First-principles data

- aqueous-phase scission of the silicon–oxygen bond in SiH(GeH$_3$)$_2$-OH (a molecular model for SiGe) by the F⁻ ion, with 3 extra explicit water molecules and 1 M etchant, via an associative route: ωB97M-V/SMD//B3LYP-D4 (remark: this method missed its lab check) G(reactant complex) − G(separated reactants) at 25 °C 19.8 kJ mol⁻¹, G(TS1) − G(separated reactants) for Si–F formation at 25 °C 37.1 kJ mol⁻¹, relative Gibbs energy of the intermediate adduct (25 °C, separated reactants taken as zero) 23.8 kJ mol⁻¹, free energy of the product complex with respect to the isolated reactants at 25 °C 88.6 kJ mol⁻¹
- aqueous cleavage of the Ge-O bond of Ge(GeH3)2(OH)-OGeH3 (a cluster model of germanium's native oxide) by water, 3 additional explicit water molecules, pure water, direct pathway without an adduct: LC-ωPBE-D3(BJ)/SMD//B3LYP-D4 (remark: this method missed its lab check) G(reactant complex) − G(separated reactants) at 25 °C 9.8 kJ mol⁻¹, ΔG(separated reactants → TS, 25 °C) for concerted Ge–O bond formation and cleavage with 2 H transfers 93.8 kJ mol⁻¹, free energy of the product complex with respect to the isolated reactants at 25 °C 17.1 kJ mol⁻¹